Simulation summary

According to a hydrogen-like model (on r2SCAN's band mass), a Ga dopant on a Si site in tetragonal Be$_3$Al$_2$Si$_3$As$_8$ (No. 81) (remark: a hydrogen-like estimate) has a Ga acceptor level above the valence band maximum of 0.07 eV and a depth ΔE of the deepest defect level from the closer of E$_c$ and E$_v$ of 0.07 eV.
According to a hydrogen-like model (on r2SCAN's band mass), Ga on Si's site in BeSiSb2 (I-42d) (remark: a hydrogen-like estimate) has a Ga acceptor level above the valence band maximum of 0.03 eV and a depth ΔE of the deepest defect level from the closer of E$_c$ and E$_v$ of 0.03 eV.